Calculated properties

InCu₂Pt in I4̄m2, No. 119; WC; DOS within ~0.2 eV of E_F 0.336 states/eV per atom; average Fermi velocity 8.395 10⁵ m/s
B19 IrMo, (001) in-plane biaxial strain of -2%; vdW-DF2; DOS within ~0.2 eV of E_F 0.807 states/eV per atom; average Fermi velocity 4.957 10⁵ m/s; E_strained − E_unstrained 23.89 meV per atom; mean in-plane normal stress in the tension-positive convention -12.03 GPa
Cu₂Nb in Immm, No. 71, in the NbNi₂ lattice; AM05; DOS within ~0.2 eV of E_F 0.629 states/eV per atom; average Fermi velocity 3.765 10⁵ m/s
AlSrN in P4/nmm, No. 129; HSE; DOS within ~0.2 eV of E_F 0.152 states/eV per atom
Ta4W2Ti3 in P-3m1, on the lattice of Ta4W2Mo3; MS0; DOS within ~0.2 eV of E_F 1.362 states/eV per atom
ScAgCuIn in F-43m; GGA-PBEsol; DOS within ~0.2 eV of E_F 0.383 states/eV per atom; average Fermi velocity 6.176 10⁵ m/s; Hill shear modulus 36.42 GPa; VRH-averaged elastic modulus E 97.95 GPa; elastic tensor component C11 124.3 GPa; elastic tensor component C12 95.47 GPa
Pd₃Hf₅ in P4/mmm, No. 123; vdW-DF-cx; DOS within ~0.2 eV of E_F 0.797 states/eV per atom
Zn₂Pd in Fm3̄m, No. 225, in the PdAl₂ lattice; LDA; DOS within ~0.2 eV of E_F 0.309 states/eV per atom; average Fermi velocity 10.88 10⁵ m/s
ScAu4 in I4/m; LDA; DOS within ~0.2 eV of E_F 0.287 states/eV per atom
Sc6TaVO2 in Fm-3m; LDA; DOS within ~0.2 eV of E_F 1.009 states/eV per atom; spin polarization ratio near the Fermi energy -34.26 %; largest on-site spin moment 1.713 Bohr magnetons
SnLa₄Se₃ in I4/mmm, No. 139; GGA-PBEsol; DOS within ~0.2 eV of E_F 0.454 states/eV per atom; Hill shear modulus 35.24 GPa; VRH-averaged elastic modulus E 90.06 GPa; elastic tensor component C11 167.0 GPa; elastic tensor component C12 16.45 GPa; elastic tensor component C13 16.78 GPa
Nb₂TiB₄ in Immm, No. 71; rMS-RPBEl; DOS within ~0.2 eV of E_F 0.184 states/eV per atom
Ta in Im3̄m, No. 229, shear strain of +4.5% between the [110] and [001] directions; r²SCAN; DOS within ~0.2 eV of E_F 1.307 states/eV per atom; average Fermi velocity 5.991 10⁵ m/s; orientationally averaged unscreened plasma frequency 8.852 eV; ρ_0λ averaged over transport directions 4.306 10⁻¹⁶ Ω m²; σ_shear 3.416 GPa; vs measured: unstrained Ta (Im-3m): plasma energy = 6.2 eV
TiWSi in Pmmn, No. 59; HSE; DOS within ~0.2 eV of E_F 0.379 states/eV per atom
Ga₂NbMg in P4/mmm, No. 123, in the MgZrGa₂ lattice; LDA; DOS within ~0.2 eV of E_F 0.568 states/eV per atom; average Fermi velocity 5.181 10⁵ m/s
ScRhAg2 in I4/mmm; HSE; DOS within ~0.2 eV of E_F 0.312 states/eV per atom; average Fermi velocity 6.186 10⁵ m/s
ZnRh₂Ta in Fm3̄m, No. 225; rev-vdW-DF2; DOS within ~0.2 eV of E_F 0.752 states/eV per atom; average Fermi velocity 2.936 10⁵ m/s
NiVBaP₂ in I4̄m2, No. 119, (110) in-plane biaxial strain of -0.8%; optB88-vdW; DOS within ~0.2 eV of E_F 0.430 states/eV per atom; spin polarization ratio near the Fermi energy 50.74 %; largest on-site spin moment 0.948 Bohr magnetons
Sn₂SSe₂Te in P3m1, No. 156; HSE12s; DOS within ~0.2 eV of E_F 0.139 states/eV per atom
AlGaCuRu in F4̄3m, No. 216; r²SCAN+D3(BJ)-ATM; DOS within ~0.2 eV of E_F 0.410 states/eV per atom; average Fermi velocity 6.860 10⁵ m/s
TiHf4AlC2 in P-6m2; GGA-PBEsol; DOS within ~0.2 eV of E_F 0.401 states/eV per atom; Hill shear modulus 96.87 GPa; VRH-averaged elastic modulus E 236.3 GPa; elastic tensor component C11 284.8 GPa; elastic tensor component C12 88.82 GPa; elastic tensor component C13 64.74 GPa
NiSi₂ in Pnnm, No. 58; r²SCAN; DOS within ~0.2 eV of E_F 0.274 states/eV per atom
RhAlMo₂ in Cmmm, No. 65, in the Mo₂IrRh lattice; HSE; DOS within ~0.2 eV of E_F 0.576 states/eV per atom; average Fermi velocity 4.473 10⁵ m/s
Heusler InPd₂Sc in Fm3̄m, No. 225, in the TiPd₂In lattice; GGA-PBEsol; DOS within ~0.2 eV of E_F 0.474 states/eV per atom; average Fermi velocity 6.492 10⁵ m/s; orientationally averaged unscreened plasma frequency 5.882 eV; ρ_0λ averaged over transport directions 9.572 10⁻¹⁶ Ω m²